Simulation summary

Co1 Mn1 Ni1 Pt1 (space group Pmmm, no. 47)
functional: DFT (r2SCAN)
longest Co–X distance (X = first-shell neighbor): 2.654 angstrom

Co6 Ge1 Si2 Zn3 (space group Cmmm, no. 65), +1% biaxial strain in the (001) plane
functional: DFT (r2SCAN)
longest Co–X distance (X = first-shell neighbor): 2.816 angstrom
strain along the (001) plane normal: -1.401 %

Co1 La1 Y1 (space group Immm, no. 71), at 6 GPa
functional: DFT (r2SCAN)
longest Co–X distance (X = first-shell neighbor): 2.782 angstrom
volume strain εV: -10.88 %